Simulation summary

Task: estimate the HSE06 on r2SCAN geometries result for Ga-site Sn in the core of the 90° Ga-core Shockley partial in gallium arsenide (GaAs) in F-43m, #216 (Burgers vector 1/6⟨112⟩, line along ⟨110⟩, glide plane (111), core structure: glide set, with the double-period reconstruction, one defect per 16.0 Å of line) (remark: the same calculation in r2SCAN missed its lab check in Si; includes the potential of a charged line, which depends on the cell).
Answer: binding energy to the dislocation (positive = attractive) at a Fermi level 0.45 eV above the VBM 0.81 eV and binding energy to the dislocation (positive = attractive) at a Fermi level 1.19 eV above the VBM 0.81 eV

Q: What does r2SCAN meta-GGA give for Sb_P substitutional defect at a 90° Shockley partial with In core in indium phosphide (InP) in F-43m, #216 (Burgers vector 1/6⟨112⟩, line along ⟨110⟩, glide plane (111), core structure: glide set, with the double-period reconstruction, one defect per 16.7 Å of line) (remark: this method missed its lab check in Si; the core shifts or is rebuilt, so it depends on the defects' spacing; includes the potential of a charged line, which depends on the cell)?
A: The E_bind to the dislocation, positive when bound, E_F at 64% of E_g from the valence band maximum, q_core = +2 and q_bulk = 0 is 0.56 eV.

Q: What does HSE06 on r2SCAN geometries give for Nb on Si's site at the perfect 60° dislocation in Si in Fd-3m (Burgers vector 1/2⟨110⟩, line along ⟨110⟩, glide plane (111), core structure: glide set, with a 5/7 ring and its core atoms paired along the line, one defect per 15.4 Å of line) (remark: the same calculation in r2SCAN missed its lab check)?
A: The binding energy to the dislocation (positive = attractive) for a mid-gap Fermi level, charge state +1 at the core and 0 in the bulk is 1.79 eV, the segregation energy to the dislocation for charge state +1, sign chosen so that positive means attraction is 1.96 eV and the segregation energy to the dislocation for charge state 0, sign chosen so that positive means attraction is 1.77 eV.

Task: estimate the r2SCAN meta-GGA result for B-site In in the core of the 90° B-core Shockley partial in BAs in F-43m, #216 (Burgers vector 1/6⟨112⟩, line along ⟨110⟩, glide plane (111), core structure: glide set, with the double-period reconstruction, one defect per 13.5 Å of line) (remark: this method missed its lab check in Si).
Answer: binding energy to the dislocation (positive = attractive) at a Fermi level 0.11 eV above the VBM 1.48 eV and binding energy to the dislocation (positive = attractive) at a Fermi level 0.54 eV above the VBM 1.48 eV

Q: What does dielectric-dependent r2SCAN hybrid on r2SCAN geometries give for F on N's site at the threading mixed (a+c) dislocation in GaN in P63mc (Burgers vector 1/3⟨11-23⟩, line along [0001], glide plane (1-100), lowest core structure found, one defect per 10.4 Å of line) (remark: the same calculation in r2SCAN missed its lab check in Si; may not be converged with the cell's size)?
A: The segregation energy to the dislocation for charge state +2, sign chosen so that positive means attraction is 2.76 eV.

Task: estimate the dielectric-dependent r2SCAN hybrid on r2SCAN geometries result for Al on Si's site at the perfect screw dislocation in SiC in F-43m (Burgers vector 1/2⟨110⟩, line along ⟨110⟩, core structure: glide set, reconstructed with a double period, one defect per 12.3 Å of line) (remark: the same calculation in r2SCAN missed its lab check in Si).
Answer: segregation energy to the dislocation for charge state -1, sign chosen so that positive means attraction 0.56 eV

Task: estimate the r2SCAN meta-GGA result for Mn on Ge's site at the 30° Shockley partial in Ge in Fd-3m (Burgers vector 1/6⟨112⟩, line along ⟨110⟩, glide plane (111), core structure: glide set, with its core atoms paired along the line, one defect per 16.1 Å of line) (remark: this method missed its lab check in Si).
Answer: binding energy to the dislocation (positive = attractive) at a Fermi level 0.09 eV above the VBM 0.87 eV and binding energy to the dislocation (positive = attractive) at a Fermi level 0.23 eV above the VBM 0.91 eV

Task: estimate the r2SCAN meta-GGA result for C-site Ge impurity at the 30-degree Shockley partial dislocation in C in Fd-3m, #227 (Burgers vector 1/6⟨112⟩, line along ⟨110⟩, glide plane (111), core structure: glide set, with its core atoms paired along the line, one defect per 10.1 Å of line) (remark: this method missed its lab check in Si).
Answer: segregation energy to the dislocation for charge state 0, sign chosen so that positive means attraction 2.10 eV

Q: What does RPBE on PBEsol geometries give for C interstitial at the 1/2⟨111⟩ 71° mixed dislocation in W in Im-3m, #229 (1/2⟨111⟩(110) slip system, dislocation line along ⟨111⟩, one defect every 8.2 Å along the dislocation) (remark: the same calculation in r2SCAN missed its lab check)?
A: The E_b to the dislocation, positive if attractive is 1.73 eV.

Task: estimate the HSE06 on r2SCAN geometries result for Na interstitial at the Te-core 30° Shockley partial dislocation in zinc telluride (ZnTe) in F-43m, #216 (b = (1/6)⟨112⟩, line along ⟨110⟩, gliding on (111), most stable core structure found, 17.3 Å of dislocation line per defect) (remark: the same calculation in r2SCAN missed its lab check in Si; includes the potential of a charged line, which depends on the cell).
Answer: segregation energy to the dislocation for charge state +1, sign chosen so that positive means attraction 0.96 eV

Q: What does HSE06 on r2SCAN geometries give for Ga-site B in the core of the 90° Ga-core Shockley partial in gallium antimonide (GaSb) in F-43m, #216 (Burgers vector 1/6⟨112⟩, line along ⟨110⟩, glide plane (111), core structure: glide set, with the double-period reconstruction, one defect per 17.3 Å of line) (remark: the same calculation in r2SCAN missed its lab check in Si; an electronic state is unsure)?
A: The binding energy to the dislocation (positive = attractive) at a Fermi level 0.1 eV above the VBM is 0.46 eV and the binding energy to the dislocation (positive = attractive) at a Fermi level 0.68 eV above the VBM is 0.46 eV.